First-principles data

Fe9Co4 (I4/m); DFT (r2SCAN); ΔHf -0.2 eV per atom